DFT results

Within PBE+D3(BJ), the AlAgSSe(010) surface (Cc, no. 9) (slab thickness = 8.3 Å) is found to have a valence band maximum below the vacuum level of 5.74 eV.